First-principles data

With rev-vdW-DF2, we obtain for a two-dimensional (2D) nanosheet of monoclinic ordered WS1.5Se0.5 in Cm (N = 2 layers) a cleavage energy Ecl of 0.38 J m⁻².
Calculations on a two-dimensional (2D) nanosheet of 3R-NbS2 in R3m (1 layer thick) with optB88-vdW yield a cleavage energy Ecl of 0.54 J m⁻².
With PET-MAD-S 1.6+D3(BJ) (machine-learned potential), we obtain for a two-dimensional (2D) nanosheet of β-InSe in P6_3/mmc (N = 2 layers) a cleavage energy Ecl of 0.31 J m⁻².
With r2SCAN+D3(BJ), we obtain for a two-dimensional (2D) nanosheet of orthorhombic As2O3 in Fdd2 (N = 2 layers) a cleavage energy Ecl of 0.21 J m⁻².
With PBE+D3(BJ), we obtain for a two-dimensional (2D) nanosheet of rhombohedral BiI3 (N = 2 layers) a cleavage energy Ecl of 0.21 J m⁻².
With PET-MAD-S 1.6+D3(BJ) (machine-learned potential), we obtain for a two-dimensional (2D) nanosheet of monoclinic ordered Hf0.75Ti0.25S2 in P2/m (1 layer thick) a cleavage energy Ecl of 0.37 J m⁻².
With optB88-vdW, we obtain for a two-dimensional (2D) nanosheet of monoclinic MoNbS4 in Cm (N = 2 layers) a cleavage energy Ecl of 0.58 J m⁻².
With PBE+D3(BJ), we obtain for a sheet of NbSSe in P63mc (2 layers) a cleavage energy Ecl of 0.63 J m⁻².
Calculations on a two-dimensional (2D) nanosheet of trigonal PbTaPCl in P3m1 (1 layer thick) with PBE+D3(BJ) yield a cleavage energy Ecl of 0.36 J m⁻².
With PET-OMAD-S+D3(BJ) (machine-learned potential), we obtain for a two-dimensional (2D) nanosheet of 3R-MoSe2 (N = 3 layers) a cleavage energy Ecl of 0.89 J m⁻².
Calculations on a two-dimensional (2D) nanosheet of monoclinic NbAlN2Br2 in Pm (N = 2 layers) with PBE+D3(BJ) yield a cleavage energy Ecl of 0.38 J m⁻².
With PBE+D3(BJ), we obtain for a two-dimensional (2D) nanosheet of 1T-Nb2CS2 (1 layer thick) a cleavage energy Ecl of 0.60 J m⁻².